DFT results

According to r²SCAN+rVV10, Cd5 Hg3 Pd5 S3 (Pmmm) has a mean atomic volume of 18.7 Å^3/atom. According to r2SCAN, Ba1 K3 Te7 Y3 (P3m1) has a mean atomic volume of 37.2 Å^3/atom.